First-principles data

[MS-B86bl] orthorhombic Lu₂ZnNi₂ (space group Immm): calculated electronic band gap = 0.00 eV
[DFT-HSE06] trigonal Zn₃PrBi₂ (space group P3̄m1), (0001) biaxial strain, ε = +2.4%: DOS near EF (about ±0.2 eV) = 0.322 states/eV per atom, spin polarisation near the Fermi level = 12.64 %, largest atomic spin magnetic moment = 1.942 μB
[r2SCAN+SOC] tetragonal LaOs₂Zn₂C (space group P4/mmm): DOS near EF (about ±0.2 eV) = 0.505 states/eV per atom
[DFT-PBEsol] tetragonal LuPd₅Al₄ (space group P4/mmm) (remark: doubtful): DOS near EF (about ±0.2 eV) = 0.377 states/eV per atom